At the r2SCAN meta-GGA level, a Zn atom (bonded to 6 O; 2.58 Å from the defect) at interstitial H (charge +1; as a hydroxyl; nearest metals Zn at 2.3 Å, Zn at 2.3 Å, Zn at 2.6 Å, Zn at 2.6 Å and In at 2.8 Å) in amorphous InGaZnO4 (remark: not checked against measurements; a learned potential made the glass; without the cell's charged background, about 0.2 eV higher per unit of positive charge; with the core hole its sign may differ) shows an initial-state Zn 1s binding-energy shift (relative to its element's mean in the defect-free film) of 0.06 eV and an initial-state Zn 1s binding-energy shift (relative to the same atom without the defect) of 0.18 eV.